When scheelite TmVO4 is calculated with r²SCAN (remark: 4f moments left out), the net spin moment is 0.00 Bohr magnetons per atom.
We ran r²SCAN on CaAu6Bi2 (P3m1) and found that its net spin moment is 0.00 Bohr magnetons per atom.